{"formula": "interstitial C at the (211) twin boundary in θ-CuAl2", "case": "1.36 solute atoms per nm²", "xc": "DFT (PBEsol)", "remark": "not checked against measurements; may include another fault beside the boundary", "segregation energy from the same sort of site in bulk CuAl2 (negative if bound) at the most stable site [eV]": -0.31}